{"formula": "β-Si₃N₄(0001) surface with NH₂ and NH densities of 6.0 and 6.0 per nm², after 1.3 HF per nm² were adsorbed", "case": "1.50 nm² cell", "xc": "HSE06//r2SCAN+rVV10", "vacuum-referenced valence-band maximum (VBM) of the slab [eV]": -5.30, "conduction band edge position of the slab vs. vacuum [eV]": -0.83}
{"formula": "bare (101) surface of anatase TiO₂", "case": "etch step *TiBr2 + HBr(g) → *TiBr2-Br + H (on 1 O) (HBr splitting its H-Br bond; once the site has reacted with 2 HBr), 1.16 nm² cell", "xc": "r2SCAN+rVV10", "remark": "the reference surface relaxed to a lower form; the site starts with other ligands than the equation's", "vacuum-referenced highest occupied eigenvalue of the slab prior to the step [eV]": -7.54, "E_LUMO (slab, before reaction, vs. vacuum) [eV]": -5.54}
{"formula": "α-quartz SiO₂(0001) surface with 9.7 F atoms/nm²", "case": "etch step (*O)SiF3 + HCl(g) → *OH + SiClF3(g) (HCl breaking the last Si-O back bond; once the site has reacted with 1 HF), 1.44 nm² cell", "xc": "r2SCAN+rVV10", "remark": "one edge is a state of the slab's back", "vacuum-referenced highest occupied eigenvalue of the slab prior to the step [eV]": -9.24, "E_LUMO (slab, before reaction, vs. vacuum) [eV]": -2.67, "highest occupied energy level of the slab relative to vacuum after the reaction step and removal of any gaseous product [eV]": -8.91}
{"formula": "H/Si(001)-(2×1) surface", "case": "reaction GeCl2(g) + H* → GeHCl2* (insertion in a surface bond) at a surface Si atom, 2.36 nm² cell", "xc": "r2SCAN+rVV10", "remark": "its k-points omit Γ, so the gap may be too wide", "position of the slab's highest filled level on the vacuum scale prior to the reaction step [eV]": -5.38, "pre-reaction slab LUMO (vs. vacuum) [eV]": -3.40}
{"formula": "hydrogen-terminated 4H-SiC(0001) with one Si-H bond per top-layer Si atom", "case": "etch step (*C)3SiH + F(g) → (*C)3Si• + HF(g) (F• taking H), 0.98 nm² cell", "xc": "r2SCAN+rVV10", "remark": "on the hexagonally stacked one of this polytype's two terraces", "vacuum-referenced highest occupied eigenvalue of the slab prior to the step [eV]": -6.14, "E_LUMO (slab, before reaction, vs. vacuum) [eV]": -3.29, "highest occupied energy level of the slab relative to vacuum after the reaction step and removal of any gaseous product [eV]": -5.37, "lowest unoccupied eigenvalue of the reacted slab, referenced to the vacuum level, with no gas-phase products present [eV]": -3.63}
{"formula": "Ge(100)-(2×1):Cl with one Cl per dimer atom", "case": "etch step (*Ge)2(*GeCl)GeCl + HF(g) → (*Ge)2(*GeCl)GeF + HCl(g) (HF replacing Cl), 1.28 nm² cell", "xc": "r2SCAN+rVV10", "remark": "its k-points omit Γ, so the gap may be too wide", "vacuum-referenced highest occupied eigenvalue of the slab prior to the step [eV]": -6.41, "E_LUMO (slab, before reaction, vs. vacuum) [eV]": -5.10, "highest occupied energy level of the slab relative to vacuum after the reaction step and removal of any gaseous product [eV]": -6.49}
{"formula": "hydroxylated monoclinic HfO2(001), with 7.6 bridging OH per nm²", "case": "reaction O-H* + AlMe2(OiPr) → O-AlMe(OiPr)* + CH4 (first ligand exchange), 1.06 nm² cell", "xc": "r2SCAN+rVV10", "highest occupied level of the slab relative to the vacuum level after the reaction and removal of any gaseous product [eV]": -6.24, "vacuum-aligned lowest empty level of the slab after reaction and purge of any gaseous product [eV]": -1.77, "change in outward dipole moment per cell from the pre-reaction to the post-reaction surface (any gaseous product removed) [e Å]": 0.32}
{"formula": "(100) AgCl", "case": "1.81 nm² cell", "xc": "r2SCAN+rVV10", "remark": "the whole slab distorted, so it may not be the real surface", "vacuum-referenced valence-band maximum (VBM) of the slab [eV]": -6.19, "conduction band edge position of the slab vs. vacuum [eV]": -4.42}